Calculated properties

Calculations on hexagonal tin telluride (SnTe) (P63/mmc, #194) with optB88-vdW yield an E_f of -0.25 eV atom⁻¹. As measured, SnTe (Fm-3m) has a formation enthalpy of -15.04 kcal/mol.
Calculations on orthorhombic Hf2KO6Y (Amm2, #38) with LDA (remark: doubtful: it includes the strain energy of another functional's geometry) yield an E_f of -3.54 eV atom⁻¹.
Calculations on a two-dimensional crystal of SeTeV with LDA (remark: doubtful: it includes the strain energy of another functional's geometry) yield an E_f of -0.42 eV atom⁻¹.
Calculations on orthorhombic Cu2NiRh2 (Immm, #71) with WC (remark: doubtful: it includes the strain energy of another functional's geometry) yield an E_f of 0.07 eV atom⁻¹.
With GGA-PBE, we obtain for tetragonal ordered Cs0.5K0.5Au (P4/mmm, #123) an E_f of -0.30 eV atom⁻¹.
With LDA, we obtain for monoclinic Cl8SbTa (P2, #3) an E_f of -1.32 eV atom⁻¹.
With GGA-PBE, we obtain for Ni2NBr (P3m1) an E_f of 0.25 eV atom⁻¹.
With PET-MAD-S 1.6+D3(BJ) (machine-learned potential), we obtain for Bi3Te2Se (P3m1) an E_f of -0.29 eV atom⁻¹.
With PET-OMat-S (machine-learned potential), we obtain for rhombohedral Cr2Se3 (R-3) an E_f of -0.52 eV atom⁻¹. Measurements on Cr2Se3 (γ) find a formation enthalpy of -246.7 kJ/mol, or -0.51138 eV/atom (298 K).
Calculations on ScRuGe (P-62m) with vdW-DF-C09 yield an E_f of -0.82 eV atom⁻¹.
With PET-OMat-S (machine-learned potential), we obtain for trigonal C2NbSi (P3m1, #156) an E_f of 0.09 eV atom⁻¹.
Calculations on trigonal Se2Te2TiW (P3m1, #156) with LDA yield an E_f of -0.55 eV atom⁻¹.
With MACE-MPA-0 (machine-learned potential), we obtain for cubic BCo3La (Pm-3m, #221) an E_f of -0.18 eV atom⁻¹.
With LDA, we obtain for antiperovskite Ca3OPb an E_f of -1.89 eV atom⁻¹.
Calculations on ZrW2MoN4 (P3m1) with LDA (remark: doubtful: it includes the strain energy of another functional's geometry) yield an E_f of -0.95 eV atom⁻¹.
Calculations on Lu2ScIn9 (P-3m1) with PET-OMAD-S (machine-learned potential) yield an E_f of -0.37 eV atom⁻¹.
With WC, we obtain for HgBeS2 (P63mc) an E_f of -0.52 eV atom⁻¹.
With vdW-DF2, we obtain for ZnO (F-43m) an E_f of -1.74 eV atom⁻¹. Experiment gives ZnO (wurtzite, P63mc) a formation enthalpy of -350.5 kJ/mol (298.15 K).
With vdW-DF-cx, we obtain for monoclinic BiO6ScSr2 (C2/c, #15) (remark: doubtful: it includes the strain energy of another functional's geometry) an E_f of -2.66 eV atom⁻¹.
Calculations on trigonal CaO4Zn3 (P3m1, #156) with GGA-PBEsol yield an E_f of -1.78 eV atom⁻¹.
With PBE+U, we obtain for monoclinic FeLi3Ni4O8 (C2/m, #12) an E_f of -1.55 eV atom⁻¹.
Calculations on orthorhombic GeLi4P4Si (Amm2, #38) with GGA-PBEsol yield an E_f of -0.16 eV atom⁻¹.
Calculations on GaBN2 (Pmm2) with LDA (remark: doubtful: it includes the strain energy of another functional's geometry) yield an E_f of -0.56 eV atom⁻¹.
Calculations on SnSiO4 (P21) with TPSS (remark: doubtful: it includes the strain energy of another functional's geometry) yield an E_f of -2.14 eV atom⁻¹.
Calculations on Ga4SnO8 (C2/m) with RPBE (remark: doubtful: it includes the strain energy of another functional's geometry) yield an E_f of -1.56 eV atom⁻¹.
Calculations on rhombohedral FeO3Sb (R3m, #160) with LDA yield an E_f of -1.47 eV atom⁻¹.
With vdW-DF2, we obtain for cubic AgO2 (Fd-3m, #227) an E_f of 0.26 eV atom⁻¹.
With GGA-PBEsol, we obtain for orthorhombic Cu3S2Se2Ta (Cmm2, #35) (remark: doubtful: it includes the strain energy of another functional's geometry) an E_f of -0.56 eV atom⁻¹.
With GGA-PBE, we obtain for zinc-blende aluminum nitride an E_f of -1.39 eV atom⁻¹. In experiments on AlN (hexagonal, P63mc), the formation enthalpy is -318.6 kJ/mol.
Calculations on Sn2CdO3 (Cmme) with GGA-PBE (remark: doubtful: it includes the strain energy of another functional's geometry) yield an E_f of -1.07 eV atom⁻¹.
With LDA, we obtain for orthorhombic CrN3Nb2 (Immm, #71) (remark: doubtful: it includes the strain energy of another functional's geometry) an E_f of -1.39 eV atom⁻¹.
With GGA-PBEsol, we obtain for orthorhombic PtSi4Zr (Amm2, #38) an E_f of -0.37 eV atom⁻¹.